Computed values

Within HSE06 on r2SCAN geometries, an In atom (neighbours O at 2.11, 2.15, 2.18, 2.29 and 2.55 Å; nearest metal In at 2.83 Å; 4.73 Å from the defect) with the most spin in its sphere at an O vacancy holding one H (charge 0; as H on metal; the missing O was bonded to 1 In, 1 Ga and 1 Zn; nearest metals Zn at 1.4 Å, Ga at 2.0 Å, In at 3.0 Å, In at 3.2 Å and Ga at 3.3 Å) in a-InGaZnO4 model prepared by cooling at 270 K/ps (remark: a learned potential made the glass; it may ionize in a larger cell; this form is never the stable one in HSE06) is found to have a l = 0 component of the spin population in the atom's PAW augmentation sphere of 0.119 electrons, a p component of the local spin magnetization in the PAW sphere of 0.066 electrons and an atomic d spin population ρ_d within the PAW radius of 0.011 electrons.